Calculated properties

When undoped CdO (Fm-3m) is measured, the optical gap is 2.1 eV (mostly optical data, may exceed electronic gap). CAM-B3LYP predicts that the N_O defect (site 1 of 3) in CdO (space group R3m) (1 out of 12) (remark: doubtful: the moment doesn't fit the electron count, so bands are partly filled on this k-mesh) has a calculated largest energy gap near the Fermi level of 0.326 eV, a calculated energy separation between the highest filled and lowest empty states of 0.000 eV, a total magnetic moment per cell of 1.25 μB and a largest on-site spin moment of 0.693 μB.
hybrid DFT (HSE06) predicts that the Se_As defect (next to 1 Al and 3 Ga) in Al2Ga3As3Sb2 (space group Cm) (1 out of 9) has a calculated largest energy gap near the Fermi level of 1.269 eV and a calculated energy separation between the highest filled and lowest empty states of 0.000 eV.
TM gives Re6Cl17F (space group Cm) a calculated largest energy gap near the Fermi level of 0.956 eV and a calculated energy separation between the highest filled and lowest empty states of 0.956 eV.
DFT (LDA) gives PtSn2Se6 (space group C2/m) a calculated largest energy gap near the Fermi level of 0.398 eV and a calculated energy separation between the highest filled and lowest empty states of 0.398 eV.